{"compound": "reaction [Zn(CH2N5)(H2O)5]⁺ + CH2N5⁻ ⇌ [Zn(CH2N5)2(H2O)4] + H2O in water", "system": "ligand, in any protonation state: 5-aminotetrazolate", "method": "PBE0-D3(BJ)/SMD//B3LYP-D4 with no outer waters", "remark": "the same calculation in ωB97M-V/SMD missed its lab check; the method's mean absolute error on like measurements is 8.8 log units", "log stability constant (log₁₀ K) at 25 °C": 5.4}